Computed values

## reaction of ScBr2Cl with HCl to form ScBrCl2 and HBr in the gas phase
PW6B95-D3(BJ)//ωB97X-D3(BJ) results
remark: the same calculation in ωB97M-V missed its lab check on transition metals' reaction enthalpies
H(products) − H(reactants) at 298 K: 1.1 kJ mol⁻¹

## gas-phase insertion MoCp2Cl2 + SiF2 → Mo(SiClF2)Cp2Cl
ωB97M-V//ωB97X-D3(BJ) results
remark: this method missed its lab check on transition metals' reaction enthalpies
H(products) − H(reactants) at 298 K: -247.8 kJ mol⁻¹
Gibbs free energy of reaction at 100 °C and 1 bar: -173.1 kJ mol⁻¹
Gibbs free energy of reaction at 200 °C and 1 bar: -152.6 kJ mol⁻¹
Gibbs free energy of reaction at 300 °C and 1 bar: -132.3 kJ mol⁻¹
Gibbs free energy of reaction at 400 °C and 1 bar: -112.1 kJ mol⁻¹